| crystal | case | method | remark | net GPC (Ir, 400 °C) [atoms/nm²] |
|---|---|---|---|---|
| (MeCp)Ir(CHD)–purge–H<sub>2</sub>O–purge sequence for thermal ALD of Ir on Ir(111) | doses: 10 Pa for 2 s then 100 Pa for 10 s, with 5 s purges, chd: 1,3-cyclohexadiene | a mean-field microkinetic model on optB88-vdW//rev-vdW-DF2 (worse than guessing on published processes) | this model missed its lab check; the model has no sink for the precursor's carbon, so any that stays limits growth; self-limited growth | 2.6 |